With rev-vdW-DF2, we obtain for O(ads) on Mo(321) precovered with C5H5 at 2.4 groups/nm² (surface cell area 1.67 nm²) (remark: the layer has a lower arrangement that the search missed) a d_min(O–Mo), adsorbate O to surface Mo of 2.02 Å.